First-principles data

Within r2SCAN meta-GGA, neutral V_Co (next to 5 Ga and 3 Mn) in Co3 Ga2 Mn1 (P-3m1, no. 164) (36-atom simulation cell) is found to have a density of states within about 0.4 eV of the Fermi level of 0.635 states/eV per atom, a spin polarisation near the Fermi level of 1.50 %, a net spin moment of the cell of 31.34 μB and a largest spin moment on one atom of 3.417 μB.
Within BEEF-vdW, Ga_Zn in As2 Au1 La1 Zn1 (P3m1, no. 156) (1 in every 9 substituted) is found to have a density of states within about 0.4 eV of the Fermi level of 0.172 states/eV per atom.
Al3 C3 Hf4 Nb2 (C2/c, no. 15) was studied in r2SCAN meta-GGA, where its density of states within about 0.4 eV of the Fermi level equals 0.332 states/eV per atom.
Ba6 F2 N1 O3 (C2/m, no. 12) was studied in DFT-LDA, where its density of states within about 0.4 eV of the Fermi level equals 0.189 states/eV per atom.
Within HSE06+D3(BJ), Cl substituting for Te in Zr4S2Se5Te (P3m1) (1 in 4) is found to have a density of states within about 0.4 eV of the Fermi level of 0.192 states/eV per atom.
Al1 Mg3 Pt2 Y3 (P31m, no. 157) was studied in HSE06 hybrid DFT, where its density of states within about 0.4 eV of the Fermi level equals 0.580 states/eV per atom.
Within r2SCAN meta-GGA, Nb_Zr (next to 12 Al and 4 Zr) in Al8 Y1 Zr3 (R3m, no. 160) (1 in every 12 substituted) is found to have a density of states within about 0.4 eV of the Fermi level of 0.372 states/eV per atom.
Neutral V_N (next to 6 La) in La3 N3 Ni2 P2 (I4/mmm, no. 139) (50-atom simulation cell) was studied in r2SCAN meta-GGA, where its density of states within about 0.4 eV of the Fermi level equals 0.273 states/eV per atom, its spin polarisation near the Fermi level equals -3.66 %, its net spin moment of the cell equals 0.989 μB and its largest spin moment on one atom equals 0.034 μB.
Within DFT-LDA, La_Ta (site 1 of 2) in 6R-TaSe2 (R3m, no. 160) (1 in every 8 substituted) (remark: doubtful: the cells may differ in a second way, such as a distortion that only some of them made, so their differences needn't come from the stated change) is found to have a density of states within about 0.4 eV of the Fermi level of 0.489 states/eV per atom.
Ge substituting for Si in LaAuZn2Si (C2) (1 in 5) was studied in DFT (PBEsol), where its density of states within about 0.4 eV of the Fermi level equals 0.369 states/eV per atom.
Within HSE06 hybrid DFT, neutral V_Ge in Ge1 In1 La2 (Amm2, no. 38) (28-atom simulation cell) is found to have a density of states within about 0.4 eV of the Fermi level of 0.784 states/eV per atom.
B_C (site 6 of 7) in C7 Hf2 Nb2 Ta3 (I4mm, no. 107) (dopant: B, 14.3%) was studied in AM05, where its density of states within about 0.4 eV of the Fermi level equals 0.316 states/eV per atom.